When the gas-phase reaction SiMe3(CF3) → SiMe3 + CF3 is calculated with ωB97M-V//PBE0-D3(BJ), the bond-breaking enthalpy at 298 K is 402.9 kJ mol⁻¹, the ΔG (298 K, 1 bar) is 348 kJ mol⁻¹, the ΔG (500 K, 1 bar) is 310 kJ mol⁻¹ and the ΔG (700 K, 1 bar) is 273 kJ mol⁻¹.